Task: estimate the r2SCAN meta-GGA result for Si_ad on Si-terminated PdSi(001) (MnP type) (bulk-truncated surface, most stable termination) (remark: not checked against measurements; its lowest form is Si vacancy plus 2 × Si adatom; a lower path may exist; a lower form of the defect may exist; may depend on the cell's size; this ideal face wouldn't be stable in equilibrium; an unusually large prefactor, for which the harmonic approximation is untested).
Answer: Vineyard pre-exponential factor of the jump rate along [010] 2000 THz

Task: estimate the r2SCAN meta-GGA result for the Si vacancy on the Pd-terminated (11-20) surface of Fe2P-type Pd2Si (bulk-truncated surface, most stable termination) (remark: not checked against measurements; its lowest form is Pd vacancy plus Pd on Si's site; the vibrations may not be converged with the k-points; a lower path may exist; this ideal face wouldn't be stable in equilibrium; the crystal distorts easily, so it may depend on the cell; may be far off, as the crystal is nearly unstable).
Answer: Vineyard pre-exponential factor of the jump rate along [001] 84 THz